We ran r2SCAN+U on Cr3MgAc4O12 (P-1) and found that its nearest neighbours (Cr–O) is 1.89 Å, its nearest neighbours (Mg–O) is 2.02 Å and its nearest neighbours (Ac–O) is 2.58 Å. We ran r2SCAN meta-GGA on matlockite-type PmOCl (remark: 4f levels left out) and found that its energy above hull is 0.0 meV/atom and its density is 5.97 g/cm³. We ran r2SCAN+U on CrRb2O3 (C2/c) and found that its quadrupole coupling size (Cr) is 18.5 MHz and its highest NQR line (Cr) is 9.48 MHz. When Ni2Fe3CrP6O24 (R3) is calculated with r2SCAN+U, the mean electron effective mass is 19.00 electron masses.